Simulation summary

| crystal | case | functional | remark | d_min(Hf–I) [Å] | longest Hf-I bond distance [Å] | shortest Hf–O_surf bond distance [Å] | longest Hf–O bond length to the surface [Å] | height along the surface normal, measured from the adsorbate-free slab's topmost heavy atom [Å] |
|---|---|---|---|---|---|---|---|---|
| amorphous SiO2 with 4.1 Si-CH3 per nm² | Hf atom (bonded to 4 I, and to 2 O of the surface) of intact adsorbed HfI4, coverage 0.69 per nm² | r2SCAN+rVV10 | one small patch, and a learned potential made the glass; at best metastable, as a reacted form is lower | 2.70 | 2.80 | 2.34 | 2.42 | 0.5 |